First-principles data

When tetragonal Li2HgSnTe4 (I-42m) is calculated with perturbation theory (r²SCAN), the electronic permittivity, as AMSET was given it is 8.2.

We ran perturbation theory (r²SCAN) on orthorhombic ZrSnSe4 (Imm2) and found that its electronic permittivity, as AMSET was given it is 8.8.